First-principles data

compound & system & method & remark & reaction energy of the ligand's uptake [eV] \\
\hline
NiF2(110) surface & reaction Ni* + F* + CH3OH(g) → Ni(OCH3)* + HF(g) at a top Ni atom (originally bonded to 5 F), surface unit cell of 1.20 nm² & r²SCAN+rVV10 & not checked against measurements & -0.07 \\
LaF3(0001) & reaction La(tfac)* + F* + Htfac(g) → La(tfac)2* + HF(g) (tfac = trifluoroacetylacetonate) at a top La atom (originally bonded to 9 F), 1.33 nm² cell & r²SCAN+rVV10 & not checked against measurements; a state may be metastable & 0.03 \\
clean α-Al2O3(0001) surface & reaction AlCl3(CH3CN)* + CH3CN(g) → AlCl3(CH3CN)2* at a top Al atom (originally bonded to 3 O), surface unit cell of 1.37 nm² & RPBE//r²SCAN+rVV10 & not checked against measurements; a state may be metastable; crowded by its periodic images & -0.06 \\
α-AlF3(01-12) at the hexacoordinated surface site & reaction Al* + F* + Sn(acac)2(g) → Al(acac)* + SnF(acac)(g) at a top Al atom (originally bonded to 6 F), surface unit cell of 1.92 nm² & HSE06-D3(BJ)//r²SCAN+rVV10 & not checked against measurements & -1.45 \\
fluorinated monoclinic HfO2(-111) surface at a F coverage of 18.3 nm⁻² & reaction Hf* + F* + CF3COOH(g) → Hf(CF3COO)* + HF(g) at a top Hf atom (originally bonded to 6 F; already out on the surface, 6.3 Å from its lattice site), reconstructed surface, 1.31 nm² cell & RPBE//r²SCAN+rVV10 & not checked against measurements; the surface has many rebuilt forms, and lower ones may exist; the surface is metastable, as it has a lower form & 0.87 \\
AgCl(100) surface & reaction Ag(py)* + pyridine(g) → Ag(py)2* (py = pyridine) at a top Ag atom (originally bonded to 4 Cl), surface unit cell of 1.81 nm² & ωB97M-V//r²SCAN+rVV10 & not checked against measurements; a state may be metastable; the whole slab distorted, so it may not be the real surface & -0.72 \\
fluorinated rutile SnO2(110), with 9.3 F per nm² & reaction Sn(OCH3)2* + F* + Si(CH3)3(OCH3)(g) → Sn(OCH3)3* + SiF(CH3)3(g) at a top Sn atom (originally bonded to 5 O and 1 F), 1.29 nm² cell & RPBE//r²SCAN+rVV10 & not checked against measurements; a state may be metastable; sensitive to the slab's thickness; the last uptake includes an O atom's return to its site & -0.36 \\
HfF4(-111) & reaction Hf(hfac)3* + F* + Hhfac(g) → Hf(hfac)4* + HF(g) at a top Hf atom (originally bonded to 6 F), 1.78 nm² cell & RPBE//r²SCAN+rVV10 & not checked against measurements; a state may be metastable & 0.24 \\
BaF2(111) & reaction Ba* + F* + Si(CH3)3(OCH3)(g) → Ba(OCH3)* + SiF(CH3)3(g) at a top Ba atom (originally bonded to 7 F), 1.48 nm² cell & rev-vdW-DF2//r²SCAN+rVV10 & not checked against measurements & 0.36 \\
5-fold site on the GaF3(01-12) surface & reaction Ga(OH)2* + F* + H2O(g) → Ga(OH)3* + HF(g) at a top Ga atom (originally bonded to 5 F), surface unit cell of 2.01 nm² & HSE06-D3(BJ)//r²SCAN+rVV10 & not checked against measurements & 0.06 \\
GaN(0001):Cl (3 Cl per 4 top Ga) & reaction Ga(acnac)* + Cl* + Hacnac(g) → Ga(acnac)2* + HCl(g) (acnac = 4-iminopent-2-en-2-olate) at a top Ga atom (originally bonded to 3 N and 2 Cl), surface unit cell of 1.05 nm² & r²SCAN+rVV10 & not checked against measurements; a state is an ion pair, not a neutral adsorbed molecule; a state may be metastable; crowded by its periodic images; the polar slab has an unscreened field & 2.52 \\
ZnF2(110) surface & reaction Zn(CF3COO)* + F* + CF3COOH(g) → Zn(CF3COO)2* + HF(g) at a top Zn atom (originally bonded to 5 F), surface unit cell of 1.65 nm² & rev-vdW-DF2//r²SCAN+rVV10 & not checked against measurements; a state may be metastable & 0.09 \\